First-principles data

Ru thermal ALD on Ru(0001) with RuF₅ as the precursor and Zn(C₂H₅)₂ as the co-reactant, doses: 10 Pa for 2 s then 100 Pa for 10 s, with 5 s purges by a mean-field microkinetic model on rev-vdW-DF2 (worse than guessing on published processes) (remark: this model missed its lab check; by-products leave only because the model's crowding weakens their binding; the cycles deposit an excess of the co-reactant's metal, off the film's composition, with solid C favoured; the outcome rests on a by-product's vapour pressure, which is very unsure) -> net growth per cycle of ruthenium at a deposition temperature of 100 °C 0.21 atoms/nm²